Calculations on Ag<sub>2</sub>NbVS<sub>4</sub> in P-6m2, hexagonal with r²SCAN yield a largest spin magnetic moment in an atom-centered sphere of 1.07 μ_B.
Calculations on Rb3Sc2NpS6 in C2/m with r2SCAN+rVV10 yield a largest spin magnetic moment in an atom-centered sphere of 3.60 μ_B.
With r²SCAN, we obtain for Mo<sub>2</sub>CrSi in P4<sub>2</sub>/mmc, tetragonal a largest spin magnetic moment in an atom-centered sphere of 2.15 μ_B.
Calculations on K2Sc2UTe6 in C2/m with r2SCAN+rVV10 yield a largest spin magnetic moment in an atom-centered sphere of 2.15 μ_B.
Calculations on TaVS4 in P2/m with r2SCAN+rVV10 yield a largest spin magnetic moment in an atom-centered sphere of 1.41 μ_B.
Calculations on VPd<sub>5</sub> in Cmmm, orthorhombic with r²SCAN yield a largest spin magnetic moment in an atom-centered sphere of 1.59 μ_B.
Calculations on TiNiPd<sub>6</sub> in P4/mmm, tetragonal with r²SCAN yield a largest spin magnetic moment in an atom-centered sphere of 1.25 μ_B.
With r²SCAN, we obtain for W<sub>2</sub>Co<sub>5</sub>Rh in Amm2, orthorhombic a largest spin magnetic moment in an atom-centered sphere of 1.24 μ_B.